{"formula": "MgLa14Bi", "sg": "P4/mmm", "case": "neutral interstitial lanthanum, 32-atom supercell, elemental reference states", "xc": "r²SCAN", "defect formation energy [eV]": 0.83}
{"formula": "Ag", "sg": "Cmcm", "xc": "PBEsol", "density of states within about 0.4 eV of the Fermi level [states/eV per atom]": 0.270}
{"formula": "Ru2Co3Ni5Ag6", "sg": "P1", "xc": "PET-OMat-S (machine-learned potential)", "volume [Å³/atom]": 13.8}
{"formula": "GdOs2Si2", "sg": "I4/mmm", "xc": "PBEsol", "energy of formation [eV/atom]": -0.73}
{"formula": "BaAg4Zn4", "sg": "I4/m", "xc": "PET-MAD-S 1.6 (machine-learned potential)", "energy of formation [eV/atom]": -0.12}
{"formula": "Pb4CdTe5", "case": "(100)-oriented slab, ~8 Å thick ({322} of the parent cubic lattice)", "xc": "PBEsol+D3(BJ)", "ionization energy [eV]": 4.60}
{"formula": "Co11Pb3Si2", "sg": "P4/mmm", "xc": "SevenNet-0 (machine-learned potential)", "remark": "doubtful: the cell and its end members may not have kept one structure", "energy of mixing from Co11Si5 and Co11Pb5 in the Pm-3m structure [meV/atom]": 35.15}
{"formula": "Zr6Sn2Ge", "sg": "P-62m", "xc": "SevenNet-0 (machine-learned potential)", "shear modulus (Hill average) [GPa]": 19.78, "Young's modulus (Hill average) [GPa]": 55.73, "elastic constant C11 [GPa]": 141.1, "elastic constant C12 [GPa]": 99.78, "elastic constant C13 [GPa]": 88.47, "elastic constant C33 [GPa]": 105.0}